Computed values

TaN [P63mc]
functional: r²SCAN
remark: doubtful
average electron speed at the Fermi level: 2.591 10⁵ m/s

SnCdS2 [P4mm], at 0.5 GPa
functional: rev-vdW-DF2
average electron speed at the Fermi level: 3.861 10⁵ m/s

dhcp Al [P63/mmc]
functional: GGA-PBEsol
remark: doubtful
average electron speed at the Fermi level: 12.66 10⁵ m/s

B2 FeCo [Pm-3m]
functional: GGA-PBE
remark: doubtful
average electron speed at the Fermi level: 3.432 10⁵ m/s

GaAuSe2 [P3m1]
functional: GGA-PBE
remark: doubtful
average electron speed at the Fermi level: 3.227 10⁵ m/s

TiS2 [P-3m1], ε_biax = +3% in the (0001) plane
functional: LDA (VWN)
average electron speed at the Fermi level: 2.856 10⁵ m/s

GaAuOTe [R3m], P = 2 GPa
functional: rSCAN
remark: doubtful
average electron speed at the Fermi level: 9.192 10⁵ m/s

Eu2SSe [R-3m]
functional: GGA-PBE
average electron speed at the Fermi level: 1.423 10⁵ m/s
maximum atom-resolved spin moment: 6.581 Bohr magnetons

simple cubic Sb
functional: PBE+D3(BJ)
average electron speed at the Fermi level: 16.17 10⁵ m/s

half-Heusler ErNiSb [F-43m], -2.25% biaxial strain in the (001) plane
functional: DFT-LDA
average electron speed at the Fermi level: 0.428 10⁵ m/s
spin polarization around the Fermi energy: -93.85 %
maximum atom-resolved spin moment: 2.590 Bohr magnetons

CeS [Fm-3m], at the lattice parameters of LaS
functional: DFT-LDA
average electron speed at the Fermi level: 1.115 10⁵ m/s
maximum atom-resolved spin moment: 0.314 Bohr magnetons
observed: unstrained CeS (cubic, Fm-3m): ordered moment = 0.57 μB (for Ce, 4.2 K)

OsHf [Pm-3m]
functional: GGA-PBE
remark: doubtful
average electron speed at the Fermi level: 7.020 10⁵ m/s

L12 Al3Zr
functional: PW91
remark: doubtful
average electron speed at the Fermi level: 7.027 10⁵ m/s

L12 PdFe3 [Pm-3m]
functional: r2SCAN+rVV10
remark: doubtful
average electron speed at the Fermi level: 3.064 10⁵ m/s

MoHf [P-6m2]
functional: GGA-PBEsol
remark: doubtful
average electron speed at the Fermi level: 2.832 10⁵ m/s

RuRh [R-3m], -2.25% biaxial strain in the (11-20) plane, other dimensions held
functional: revTPSS
average electron speed at the Fermi level: 6.445 10⁵ m/s
E_strain: 37.78 meV/atom
average in-plane stress (tensile positive): -20.50 GPa

VMn [Pm-3m], +5.4% shear strain between [001] and [110]
functional: GGA-PBEsol
average electron speed at the Fermi level: 4.998 10⁵ m/s
E_strain: 10.59 meV/atom
shear stress component: 5.313 GPa

Hg2AsCl [R3m]
functional: DFT-LDA
remark: doubtful
average electron speed at the Fermi level: 3.364 10⁵ m/s

CoPtOSe [R3m], +0.75% uniaxial deformation along [1-100]
functional: GGA-PBE
average electron speed at the Fermi level: 3.148 10⁵ m/s
E_strain: 0.221 meV/atom
uniaxial stress (+ tensile, − compressive): 0.822 GPa

Pt3Cd [Pm-3m], on the lattice of Pt3Zn
functional: GGA-PBEsol
remark: doubtful
average electron speed at the Fermi level: 4.362 10⁵ m/s

GeSb [Fm-3m]
functional: r²SCAN
average electron speed at the Fermi level: 14.96 10⁵ m/s

HoB2 [P6/mmm], -1% biaxial strain in the (0001) plane
functional: GGA-PBE
average electron speed at the Fermi level: 2.581 10⁵ m/s
maximum atom-resolved spin moment: 3.774 Bohr magnetons
E_strain: 2.796 meV/atom
average in-plane stress (tensile positive): -3.731 GPa

GdBa [Pm-3m], ε_biax = -1% in the (001) plane
functional: GGA-PBE
average electron speed at the Fermi level: 1.909 10⁵ m/s
maximum atom-resolved spin moment: 7.111 Bohr magnetons

ZnPdMg2 [P4/mmm], -2% uniaxial deformation along [110]
functional: DFT-LDA
remark: doubtful
average electron speed at the Fermi level: 9.125 10⁵ m/s
E_strain: 2.667 meV/atom